Computed values

We ran r²SCAN on YCu$_3$S$_3$ in P$\bar{3}$1m and found that its high-frequency relative permittivity is 8.84, its ionic part of the relative permittivity is 6.29, its real part of the refractive index is 2.97, its double refraction is 0.171, its sub-gap reflectivity R is 0.247 and its electronic part of the polarisability (α$_{el}$) is 21.1 Å³ per formula unit.

When CaHf(SO4)3 in R3c is calculated with r²SCAN, the high-frequency relative permittivity is 2.42, the ionic part of the relative permittivity is 4.20, the real part of the refractive index is 1.56, the double refraction is 0.005, the sub-gap reflectivity R is 0.047 and the electronic part of the polarisability (α$_{el}$) is 20.9 Å³ per formula unit.

When NaTb(SO$_4$)$_2$·H$_2$O in P3$_1$21 is calculated with r²SCAN (remark: has imaginary modes), the high-frequency relative permittivity is 2.56, the real part of the refractive index is 1.60, the double refraction is 0.055, the sub-gap reflectivity R is 0.053, the electronic part of the polarisability (α$_{el}$) is 14.0 Å³ per formula unit and the maximum polar-mode LO frequency ω$_{LO}$ is 3805 cm-1.

We ran HSE on Ca2VO3 in P-3m1 and found that its high-frequency relative permittivity is 4.03, its real part of the refractive index is 2.01, its double refraction is 0.030, its sub-gap reflectivity R is 0.112 and its electronic part of the polarisability (α$_{el}$) is 8.85 Å³ per formula unit.

When MoTbO4F in P21/c, monoclinic is calculated with HSE, the high-frequency relative permittivity is 3.33, the real part of the refractive index is 1.83, the double refraction is 0.046, the sub-gap reflectivity R is 0.085 and the electronic part of the polarisability (α$_{el}$) is 10.3 Å³ per formula unit.

Experiment gives Bi12GeO20 (I23) a refractive index of 2.55. When sillenite Bi$_{12}$GeO$_{20}$ is calculated with HSE, the high-frequency relative permittivity is 5.36, the real part of the refractive index is 2.32, the double refraction is 0.000, the sub-gap reflectivity R is 0.158 and the electronic part of the polarisability (α$_{el}$) is 74.9 Å³ per formula unit.

We ran r2SCAN+U and HSE06 on TaVF6 in R-3m (remark: has imaginary modes) and found that its high-frequency relative permittivity is 2.28, its real part of the refractive index is 1.51, its double refraction is 0.008, its sub-gap reflectivity R is 0.041, its electronic part of the polarisability (α$_{el}$) is 9.39 Å³ per formula unit and its maximum polar-mode LO frequency ω$_{LO}$ is 657 cm-1.

We ran r²SCAN on LiSr3As2H in Pnma and found that its high-frequency relative permittivity is 6.82, its ionic part of the relative permittivity is 9.05, its real part of the refractive index is 2.61, its double refraction is 0.036, its sub-gap reflectivity R is 0.199 and its electronic part of the polarisability (α$_{el}$) is 26.8 Å³ per formula unit.

We ran HSE on Sr2FeN2 in P-1 and found that its high-frequency relative permittivity is 5.93, its real part of the refractive index is 2.43, its double refraction is 0.152, its sub-gap reflectivity R is 0.174 and its electronic part of the polarisability (α$_{el}$) is 13.7 Å³ per formula unit.

When melilite-type Sr$_2$ZnGe$_2$O$_7$ is calculated with r²SCAN, the high-frequency relative permittivity is 3.06, the ionic part of the relative permittivity is 6.15, the real part of the refractive index is 1.75, the double refraction is 0.001, the sub-gap reflectivity R is 0.074 and the electronic part of the polarisability (α$_{el}$) is 17.2 Å³ per formula unit.

We ran HSE on Rb2O2H2SeCl4 in Cmc21 and found that its high-frequency relative permittivity is 2.95, its real part of the refractive index is 1.72, its double refraction is 0.221, its sub-gap reflectivity R is 0.070 and its electronic part of the polarisability (α$_{el}$) is 22.6 Å³ per formula unit.

We ran r²SCAN on LiHoS$_2$ in R$\bar{3}$m and found that its high-frequency relative permittivity is 5.35, its ionic part of the relative permittivity is 13.0, its real part of the refractive index is 2.31, its double refraction is 0.206, its sub-gap reflectivity R is 0.157 and its electronic part of the polarisability (α$_{el}$) is 11.4 Å³ per formula unit.